{"compound": "amorphous In-Zn oxide (In:Zn = 1:5)", "system": "Zn atom (neighbours O at 2.00, 2.02 and 2.08 Å; H at 1.67 Å; nearest metal Zn at 2.58 Å; 1.67 Å from the defect) at an O vacancy holding one H (charge -1; as H on metal; the missing O was bonded to 4 Zn; nearest metals Zn at 1.7 Å, Zn at 1.8 Å, Zn at 1.9 Å, Zn at 2.1 Å and Zn at 3.2 Å)", "method": "r2SCAN", "remark": "not checked against measurements; a learned potential made the glass; it may ionize in a larger cell; metals trap two of the electrons, and in HSE06 such forms are almost never as stable as charge +1; without the cell's charged background, about 0.2 eV higher per unit of positive charge; with the core hole its sign may differ", "initial-state Zn 1s binding energy relative to the average for zinc in the defect-free film [eV]": 0.55, "Zn 1s binding energy shift in the initial-state approximation, relative to the same atom without the defect [eV]": 0.59}
{"compound": "amorphous Ga-Zn oxide (Ga:Zn = 1:1)", "system": "Zn atom (bonded to 5 O; 3.14 Å from the defect) at interstitial H (charge +1; as a hydroxyl; nearest metals Ga at 2.3 Å, Zn at 2.4 Å, Zn at 2.5 Å, Ga at 2.7 Å and Ga at 2.8 Å)", "method": "r2SCAN", "remark": "not checked against measurements; a learned potential made the glass; without the cell's charged background, about 0.2 eV higher per unit of positive charge; with the core hole its sign may differ", "initial-state Zn 1s binding energy relative to the average for zinc in the defect-free film [eV]": 0.30, "Zn 1s binding energy shift in the initial-state approximation, relative to the same atom without the defect [eV]": 0.15}
{"compound": "indium zinc oxide (amorphous, 1 In per 2 Zn)", "system": "Zn atom (bonded to 5 O; to 4 O without the defect; 3.15 Å from the defect) at an O vacancy (charge +2; the missing O was bonded to 1 In and 3 Zn; nearest metals Zn at 2.0 Å, Zn at 2.1 Å, Zn at 2.5 Å, In at 2.8 Å and In at 2.9 Å)", "method": "r2SCAN", "remark": "not checked against measurements; a learned potential made the glass; includes a lasting rearrangement of the glass; without the cell's charged background, about 0.2 eV higher per unit of positive charge; with the core hole its sign may differ", "initial-state Zn 1s binding energy relative to the average for zinc in the defect-free film [eV]": -0.21, "Zn 1s binding energy shift in the initial-state approximation, relative to the same atom without the defect [eV]": -0.28}
{"compound": "amorphous Ga-Zn oxide (Ga:Zn = 1:5)", "system": "Zn atom (bonded to 4 O; 3.09 Å from the defect) at interstitial H (charge -1; as H on metal; nearest metals Zn at 1.6 Å, Zn at 1.7 Å, Zn at 2.8 Å, Zn at 3.1 Å and Zn at 3.2 Å)", "method": "r2SCAN", "remark": "not checked against measurements; a learned potential made the glass; usually not the lowest form at this charge; includes a lasting rearrangement of the glass; without the cell's charged background, about 0.2 eV higher per unit of positive charge; with the core hole its sign may differ", "initial-state Zn 1s binding energy relative to the average for zinc in the defect-free film [eV]": -0.07, "Zn 1s binding energy shift in the initial-state approximation, relative to the same atom without the defect [eV]": 0.07}
{"compound": "indium zinc oxide (amorphous, 1 In per 3 Zn)", "system": "Zn atom (bonded to 4 O; 3.94 Å from the defect) at an O vacancy holding one H (charge -1; as H on metal; the missing O was bonded to 2 In and 2 Zn; nearest metals Zn at 1.9 Å, In at 1.9 Å, Zn at 2.1 Å, In at 2.4 Å and Zn at 2.7 Å)", "method": "r2SCAN", "remark": "not checked against measurements; a learned potential made the glass; it may ionize in a larger cell; metals trap two of the electrons, and in HSE06 such forms are almost never as stable as charge +1; without the cell's charged background, about 0.2 eV higher per unit of positive charge; with the core hole its sign may differ", "initial-state Zn 1s binding energy relative to the average for zinc in the defect-free film [eV]": 0.04, "Zn 1s binding energy shift in the initial-state approximation, relative to the same atom without the defect [eV]": 0.12}
{"compound": "gallium zinc oxide (amorphous, 1 Ga per 2 Zn)", "system": "Zn atom (bonded to 4 O; 2.46 Å from the defect) at interstitial H (charge -1; as a hydroxyl; nearest metals Zn at 2.2 Å, Zn at 2.4 Å, Zn at 2.5 Å, Zn at 2.6 Å and Zn at 2.7 Å)", "method": "r2SCAN", "remark": "not checked against measurements; a learned potential made the glass; metals trap two of the electrons, and in HSE06 such forms are almost never as stable as charge +1; includes a lasting rearrangement of the glass; without the cell's charged background, about 0.2 eV higher per unit of positive charge; with the core hole its sign may differ", "initial-state Zn 1s binding energy relative to the average for zinc in the defect-free film [eV]": -0.15, "Zn 1s binding energy shift in the initial-state approximation, relative to the same atom without the defect [eV]": -0.13}